Computed values

| crystal | symmetry | case | functional | remark | result | expt. |
|---|---|---|---|---|---|---|
| Rh(CH2CHCH2)3 adsorbed on RhSi(011) (MnP type, b < a < c setting) with Si termination | - | - | detailed balance with unit sticking on r2SCAN+rVV10//rev-vdW-DF2 | the same calculation in rev-vdW-DF2 missed its lab check on binding energies | log10 of the desorption rate constant in s⁻¹ (200 °C) 2.3; log10 of the desorption rate constant in s⁻¹ (300 °C) 5.0; log10 of the desorption rate constant in s⁻¹ (400 °C) 6.9 | - |
| the gas-phase dissociative ionization e⁻ + B(SiH3)2 → B(SiH3) + SiH3⁺ + 2 e⁻ | - | - | B2GP-PLYP-D3(BJ)//ωB97X-D3(BJ) | not checked against measurements; a structure keeps a stray imaginary mode | thermochemical threshold energy at 0 K 11.39 eV | - |
| Mo(110) + (2×1)-O(3-fold hollow) at θ = 1/2 | - | reaction HfCl4 → HfCl3* + Cl*, 1.12 nm² surface unit cell, gas-phase pressure of 10 Pa | transition-state theory on r2SCAN+rVV10 | this method missed its lab check on sticking probabilities; an upper limit; no saddle was found | log10 of the net rate per site in s⁻¹, ignoring competing reactions (150 °C) 4.2; log10 of the net rate per site in s⁻¹, ignoring competing reactions (250 °C) 4.1; log10 of the net rate per site in s⁻¹, ignoring competing reactions (350 °C) 4.1; log10 of the net rate per site in s⁻¹, ignoring competing reactions (450 °C) 4.0 | - |
| monoclinic HfO2 | P2_1/c | Os_Hf defect, spin state with total moment 1 μB for defect charge -3 and 0 μB for defect charge -4, metastable form of the defect at charge -3 | DD-r2SCAN | one charge is never the lowest (negative U) | mass-weighted displacement ΔQ between the charge states (-3/-4) 2.33 amu^½ Å; largest displacement of an atom between the charge states (-3/-4) 0.14 Å | - |
| the gas-phase dissociative electron attachment e⁻ + ZnMe2(py) → ZnMe(py)⁻ (as loosely held pieces) + CH3 | - | py: pyridine | B2GP-PLYP-D3(BJ)//ωB97X-D3(BJ) | not checked against measurements | thermochemical threshold energy at 0 K 2.41 eV | - |
| amorphous SiO2 surface at a coverage of 4.1 OH per nm² | - | Cl atom (in BCl2; bonded to B; one of 2 alike) of the adsorbed product of the step O-H* + BCl3 → O-BCl2* + HCl, 0.69 nm⁻² coverage | r2SCAN+rVV10 | one small patch, and a learned potential made the glass; the surface is metastable, as it has a lower form; the product may have lower forms | bond length Cl-B 1.74 Å; height above the adsorbate-free surface's top heavy atom 1.9 Å | - |
| amorphous WO3 with 4.1 OH per nm² (a model of tungsten's native oxide) | - | bis(2,4-dimethylpentadienyl)ruthenium adsorbed, 1.46 nm² cell, gas at 10 Pa | transition-state theory on r2SCAN+rVV10 | not checked against measurements; one patch of a glass that a learned potential made | log10 of the equilibrium fractional coverage by the intact molecule, ignoring reactions (250 °C) -3.5 | - |
| Nb2N | P-31m | Ru_i defect | PBEsol on r2SCAN geometries | not checked against measurements; a lower, disordered structure isn't counted | solution energy (against bulk Ru) 6.07 eV | - |
| the reaction Ti(CH3CH(CH3)OH)(CH3CH(CH3)O)3N* → Ti(CH3CH(CH3)O)3N* + CH3CH(CH3)OH* on N/Ti-terminated TiN(100) | - | - | harmonic transition-state theory on rev-vdW-DF2 | this method missed its lab check on barriers | log10 of the forward rate constant in s⁻¹ (200 °C) 8.2; log10 of the forward rate constant in s⁻¹ (300 °C) 9.1; log10 of the forward rate constant in s⁻¹ (400 °C) 9.7; log10 of the backward rate constant in s⁻¹ (300 °C, per site at unit coverages) 8.4 | - |
| Al_i in amorphous Sc2O3 | - | charge +1 e, most stable site in each amorphous cell, cell-averaged | r²SCAN | this method missed its lab check; a learned potential made the glass; charge or spin leaves the guest in some cells | distance from Al to its nearest atom 1.76 Å | - |
| gas-phase dissociative ionization e⁻ + GeCl3(NMe2) → GeCl2(NMe2)⁺ + Cl + 2 e⁻ | - | - | ωB97M-V//ωB97X-D3(BJ) | not checked against measurements | thermochemical threshold energy at 0 K 11.15 eV | - |
| β-Si3N4 | - | Mg_Si defect, net spin moment: 2 μB for charge 0, 1 μB for charge -1 | DD-r2SCAN | such values missed their lab check | effective phonon energy (charge 0, along the 0/-1 configuration coordinate) 64 meV; relaxation energy (charge -1, from the geometry of charge 0) 0.95 eV; Huang Rhys factor (charge -1, from the geometry of charge 0) 12; effective phonon energy (charge -1, along the 0/-1 configuration coordinate) 73 meV; emission width at 0 K (electron capture at charge 0) 0.67 eV | - |
| TiF4 adsorbed on Al-terminated γ-TiAl(110) | - | - | detailed balance with unit sticking on r2SCAN+rVV10//rev-vdW-DF2 | the same calculation in rev-vdW-DF2 missed its lab check on binding energies; the slab's lower magnetic state isn't used | log10 of the desorption rate constant in s⁻¹ (200 °C) -12.5; log10 of the desorption rate constant in s⁻¹ (300 °C) -7.2; log10 of the desorption rate constant in s⁻¹ (400 °C) -3.6 | - |
| activated complex in the gas-phase conversion of Al(CH3)3 and Si(NH2)4 into Al(NHSi(NH2)3)(CH3)2 and CH4 | - | singlet path; second reactant: a molecular model of an amino group; surface modeled: silicon nitride | ωB97X-D3(BJ) | - | H-C distance (forming bond) 1.44 Å; H-C Mayer bond order (forming bond) 0.44 | - |
| amorphous In-Ga-O with In:Ga = 3:1 | - | In atom (bonded to 5 O; 3.90 Å from the defect) at an O vacancy (charge +2; the missing O was bonded to 3 In; nearest metals In at 2.2 Å, In at 2.3 Å, In at 2.3 Å, In at 3.6 Å and In at 3.6 Å) | r²SCAN | not checked against measurements; a learned potential made the glass; without the cell's charged background, about 0.2 eV higher per unit of positive charge; with the core hole its sign may differ | initial-state In 1s binding-energy shift (relative to its element's mean in the defect-free film) 0.11 eV; initial-state In 1s binding-energy shift (relative to the same atom without the defect) 0.08 eV | - |
| surface reaction cyclo[CH2CH2CH2CHCH]* → cyclo[CH2CH2CHCHCH]* + H* over the Si-terminated (111) plane of CoSi2 | - | - | RPBE//rev-vdW-DF2 | - | energy of the transition state relative to the gas-phase reactant 1.02 eV | - |
| amorphous indium zinc oxide (In:Zn = 1:3) with self-trapped holes forming a peroxide defect of charge +2 | - | on atoms within a few Å of an O site at the top of the valence band, originally bonded to Zn at 1.96 Å, Zn at 2.03 Å, In at 2.17 Å, In at 2.18 Å | r²SCAN | a learned potential made the glass; not checked against measurements, and a related check on crystals missed; one site in one model; the holes would rather be in the valence band | transition level below conduction band (+2/0) 1.04 eV; transition level above valence band (+2/0) -0.10 eV | - |
| m-ZrO2 | - | (H_i + H_i) complex, charge 0, atom: Zr with 2 H at 2.06 to 2.11 Å and 7 O at 2.09 to 2.27 Å, 2.1 Å from the defect | PBEsol ΔSCF on r2SCAN geometries | such values missed their lab check, which had only other elements | core-level Zr 3d binding-energy shift (relative to the perfect crystal) -0.03 eV | - |
| scission of SiCl2F2* into SiClF2* and Cl* on the (100) face of the δ phase of Ni2Si terminated by Ni (axes b < a < c) | - | - | optB88-vdW//rev-vdW-DF2 | not checked against measurements | reaction energy (each species adsorbed separately) -1.09 eV | - |
| reaction SiClBrI(g) → SiClBr(g) + I(g) | - | - | ωB97M-V//ωB97X-D3(BJ) | not checked against measurements | bond dissociation energy at 0 K 1.21 eV | - |
| amorphous InGaZnO4 with a low mass density of 5.24 g cm⁻³ | - | O atom (bonded to 1 In, 2 Ga and 1 Zn; 3.64 Å from the defect) at an O vacancy (charge +2; the missing O was bonded to 2 In and 1 Zn; nearest metals In at 2.0 Å, In at 2.1 Å, Zn at 2.3 Å, Ga at 3.1 Å and Zn at 3.2 Å) | r²SCAN | such values missed their lab check; a learned potential made the glass; includes a lasting rearrangement of the glass | quadrupole coupling C_Q of ¹⁷O 4.91 MHz; field-gradient asymmetry η 0.15 | - |
| lone Ru adatom on the Bi-alloyed Cu(111) surface, with Bi in 25% of top-layer sites | - | - | RPBE | not checked against measurements; the adatom is metastable, as it's lower once it enters or rearranges the surface; functionals disagree on its spin; the added element's arrangement is assumed | barrier for exchange with a surface atom 0.795 eV | - |
| gas-phase CH3OH activation by RhCl(CO)2 through oxidative addition to yield RhH(CH3O)Cl(CO)2 | - | - | transition-state theory with Eckart tunneling on PW6B95-D3(BJ)//ωB97X-D3(BJ) | the same calculation in ωB97M-V missed its lab check on rates; may be far slower at low pressure | log10 of the rate constant in cm³ molecule⁻¹ s⁻¹ (100 °C, high-pressure limit) -25.9; log10 of the rate constant in cm³ molecule⁻¹ s⁻¹ (200 °C, high-pressure limit) -23.6; log10 of the rate constant in cm³ molecule⁻¹ s⁻¹ (300 °C, high-pressure limit) -22.0; log10 of the rate constant in cm³ molecule⁻¹ s⁻¹ (400 °C, high-pressure limit) -20.8 | - |
| the reaction CH3* → CH2* + H* on Si-terminated C49-TiSi2(021) (axes a < c < b) | - | - | harmonic transition-state theory on RPBE//rev-vdW-DF2 | - | log10 of the forward rate constant in s⁻¹ (200 °C) 3.4; log10 of the forward rate constant in s⁻¹ (300 °C) 5.1; log10 of the forward rate constant in s⁻¹ (400 °C) 6.2; log10 of the backward rate constant in s⁻¹ (300 °C, per site at unit coverages) 8.7 | - |
| zinc-blende GaAs | F-43m | interstitial Li, in the growth that favours it most, with chemical potentials relative to the elements of -0.87 eV for Li | r2SCAN with HSE06 band edges | a lower state may be missing; not checked against measurements | formation energy with Fermi level at valence band top (charge +1) -0.16 eV; formation energy with Fermi level in mid gap 0.51 eV | - |
| amorphous form of Ga2O3 | - | Ga atom (bonded to 4 O; 3.49 Å from the defect) at an O vacancy (charge 0; the missing O was bonded to 3 Ga; nearest metals Ga at 1.5 Å, Ga at 1.6 Å, Ga at 2.2 Å, Ga at 3.4 Å and Ga at 3.5 Å) | HSE06 on r2SCAN geometries | such values missed their lab check; a learned potential made the glass; the sign means little, as η is near 1 | quadrupole coupling C_Q of ⁷¹Ga 13.5 MHz | - |
| an isolated pair of neutral Ni and Pb atoms | - | lowest electronic state found, spin-unrestricted | scalar-relativistic ωB97M-V | unlike r2SCAN's | net number of unpaired spins (2.2 Å apart) 2 | - |
| Si-Si scission by OH⁻(aq) (Si model cluster: SiH2(SiH3)-SiH3) | - | 3 extra explicit H2O, [etchant] = 1 M, associative pathway | DLPNO-CCSD(T)/CBS//B3LYP-D4 plus ωB97M-V/SMD solvation | this method missed its lab check | Gibbs energy barrier at 25 °C (largest rise from the reactants or any minimum reached first) 60.1 kJ/mol; log10 of the Eyring rate per bond in s⁻¹ (25 °C, 1 mol/L of etchant) 2.3 | - |
| 4H-SiC | - | Er_Si defect, Wyckoff 2a site, 4-fold coordinated by C, mean neighbour distance 1.88 Å | r2SCAN with HSE06 band edges | the host's gap may be too narrow; this method missed its lab check; 4f levels left out | transition level above valence band (+1/0) 0.48 eV; transition level below conduction band (+1/0) 2.65 eV; transition level above valence band (0/-1) 0.91 eV; transition level below conduction band (0/-1) 2.22 eV | SiC (4H, P63mc): defect level above the valence band = 0.75 eV (for Er, donor, DLTS) |
| bare (111) surface of cubic bixbyite In2O3 | - | surface O atom (bonded to 3 In, and to Si of the adsorbate; 0.1 Å above the adsorbate-free surface's top heavy atom) beside the adsorbed product of the step SiMe3(NMe2) → SiMe3* + NMe2*, 0.56 nm⁻² coverage | HSE06 ΔSCF on r2SCAN+rVV10 geometries | its lab check passed, but had no case like this; the product may have lower forms | core-level O 1s binding energy (from the vacuum level of the adsorbate-free surface, calibrated to one measured line) 536.08 eV; core-level O 1s binding-energy shift (relative to the substrate's own line) 1.18 eV | - |
| adsorbed HI on clean Pnma NiSi(010), with b the shortest cell edge | - | coverage 0.89 per nm², reacted: split into I (on Si) and H (on Si), 1 I-H bond opened | r2SCAN+rVV10 | not checked against measurements; the thin slab distorts; other products may be lower | reactive adsorption energy from the gas (negative if exothermic) -2.33 eV | - |
| gaseous SnEtCl3 | - | - | PBE0-D3(BJ) | - | Sn-C distance (centre to ligand) 2.131 Å; Sn-Cl distance (centre to ligand) 2.316 Å; intrinsic atomic orbital charge on the central Sn 1.26 e; Bader charge on the central Sn 1.90 e | - |